PBEsol predicts that La2Sb (space group #139) has a density of states within about 0.4 eV of the Fermi level of 1.168 states/eV per atom.

PBEsol gives TiHfCN (space group #160) a density of states within about 0.4 eV of the Fermi level of 0.291 states/eV per atom.